Calculated properties

alpha-alumina, antimony-for-aluminum substitution, charge -3, spin 1/2, about C1 symmetry, nucleus: Al with 6 O at 1.86 to 2.06 Å, 2.75 Å from the atom with the most spin
functional: PBEsol on HSE06 geometries
remark: this charge is never the stable one; the isotropic part lacks core polarization
a_iso(²⁷Al): 122 MHz
axial hyperfine coupling constant b of ²⁷Al with A∥ = a + 2b: 7.93 MHz

wurtzite aluminum nitride, silicon-for-aluminum substitution, charge 0, spin 1/2, about Cs symmetry, nucleus: Al with 4 N at 1.88 to 1.91 Å, 5.22 Å from the atom with the most spin, mean of 2 alike
functional: HSE06
remark: this charge is never the stable one; the isotropic part lacks core polarization
a_iso(²⁷Al): 33.2 MHz
axial hyperfine coupling constant b of ²⁷Al with A∥ = a + 2b: 1.08 MHz